Simulation summary

| Crystal | Symmetry | System | Method | QTAIM charge of a single Ge atom 0.0 Å away from the defect centre [e] | Mean QTAIM charge q(Ge) of 3 atoms 2.4 Å from the centre of the defect [e] | QTAIM charge of a single Ge atom 3.4 Å away from the defect centre [e] | Mean QTAIM charge q(Ge) of 3 atoms 3.6 Å from the centre of the defect [e] | Mean QTAIM charge q(Ge) of 3 atoms 4.2 Å from the centre of the defect [e] | Mean QTAIM charge q(Ge) of 3 atoms 4.6 Å from the centre of the defect [e] |
|---|---|---|---|---|---|---|---|---|---|
| diamond-cubic Ge | #227 | H–F complex (H_i–F_i), using measured cell parameters, net charge 0 | r2SCAN | 0.49 | 0.01 | 0.23 | 0.12 | 0.05 | 0.00 |